Q: What does r²SCAN give for cubic Sr4Ag (Pm-3m, no. 221)?
A: The average interband dielectric loss factor ε″ over the 800–2500 nm band is 23.

Task: estimate the r²SCAN result for orthorhombic HfZr2Cu4Si4 (Immm, no. 71).
Answer: average interband dielectric loss factor ε″ over the 800–2500 nm band 23

Task: estimate the r²SCAN result for monoclinic Ba2Pt6AlGe (C2/m, no. 12).
Answer: average interband dielectric loss factor ε″ over the 800–2500 nm band 26

Task: estimate the r²SCAN result for orthorhombic ScNbNi6 (Pmm2, no. 25).
Answer: average interband dielectric loss factor ε″ over the 800–2500 nm band 46

Task: estimate the r²SCAN result for Y5GeP4 (I4/m).
Answer: average interband dielectric loss factor ε″ over the 800–2500 nm band 13

Task: estimate the r²SCAN+rVV10 result for 2H-niobium diselenide.
Answer: average interband dielectric loss factor ε″ over the 800–2500 nm band 2.9

Task: estimate the r²SCAN+rVV10 result for hexagonal Y2BiAs (P63/mmc, no. 194).
Answer: average interband dielectric loss factor ε″ over the 800–2500 nm band 9.6

Task: estimate the r²SCAN result for Pt6In5B2 (P-62m).
Answer: average interband dielectric loss factor ε″ over the 800–2500 nm band 30